MnGeTe3 [R-3, rhombohedral] / mBEEF / density of states within about 0.2 eV of the Fermi level 0.373 states/eV per atom / spin polarisation near the Fermi level 99.43 % / largest spin moment on one atom 4.150 μB